{"formula": "Cu3Ge(111) slab", "sg": "Pm-3m", "case": "sites: 1", "xc": "RPA, on RPBE's structures", "adsorption energy ΔE_ads of S at the random-phase approximation (RPA) level [eV]": -0.91}
{"formula": "AsCu3(111) slab", "sg": "Pm-3m", "case": "sites: 1", "xc": "RPA, on RPBE's structures", "adsorption energy ΔE_ads of S at the random-phase approximation (RPA) level [eV]": -1.01}